First-principles data

When Bi1 Mo1 Ti1 [Cmcm] is calculated with r2SCAN+rVV10, the formation energy is -0.12 eV per atom.

When Ag1 Ge2 Ni1 Sr1 [I-4m2] is calculated with r2SCAN, the position of the reflectivity dip is 610 nm and the reflectance at the dip is 34 %.

When CaMg30HfO32 [P4/mmm] is calculated with r2SCAN, the Bader partial charge averaged over Ca sites is 1.46 e, the Bader partial charge averaged over Mg sites is 1.74 e, the Bader partial charge averaged over Hf sites is 1.79 e and the Bader partial charge averaged over O sites is -1.73 e.

We ran r2SCAN+rVV10 on Ag5 Te3 [I4/mcm] and found that its ε_2^inter(0.5 eV) is 3.9, its ε_2^inter(0.75 eV) is 1.8, its ε_2^inter(1 eV) is 1.3, its ε_2^inter(1.25 eV) is 1.5, its ε_2^inter(1.5 eV) is 3.8 and its ε_2^inter(2 eV) is 11.

When Au2 In1 Zn2 [I4/mmm] is calculated with r2SCAN, the Au 5d electron count per atom (filled states) is 9.7, the occupied Au 5d band center relative to the Fermi level is -5.05 eV, the Zn 3d electron count per atom (filled states) is 10, the occupied Zn 3d band center relative to the Fermi level is -7.74 eV, the In 5s electron count per atom (filled states) is 1.5 and the occupied In 5s band center relative to the Fermi level is -5.05 eV.

When Ga1 Pd2 [Pnma] is calculated with r2SCAN, the stiffness coefficient c44 is 54.6 GPa, the stiffness coefficient c55 is 36.7 GPa and the stiffness coefficient c66 is 68.9 GPa.

When C1 Co2 Ga1 Ru1 [P4/mmm] is calculated with r2SCAN (remark: metallic, and in good metals electrons carry most of the heat), the K/μ is 1.93, the longitudinal wave velocity is 6.55 km/s, the transverse speed of sound is 3.63 km/s, the average elastic wave velocity v_m is 4.04 km/s, the θ_D is 538 K and the lower limit of lattice thermal conductivity is 1.5 W/mK.

We ran r2SCAN on Na4 S4 Si1 [P-421c] and found that its effective mass of electrons in the (001) plane is 0.33 m0 and its m_e* along c is 0.35 m0.